Simulation summary

## PdF5 (space group C2/c)
DFT (LDA) results
heat of formation: -1.4 eV/atom

## LiLuTe2 (space group P-3m1)
PET-MAD-S 1.6 (machine-learned potential) results
B0: 35 GPa

## LiZnPO4 (space group I-4), (100) surface, 11.8 Å film
DFT-PBEsol results
ionization potential: 7.7 eV

## Fe2CoGa (space group P4/mmm), neutral N interstitial defect (N_i), 32-atom simulation cell
DFT (r2SCAN) results
maximum host-atom displacement: 0.104 Å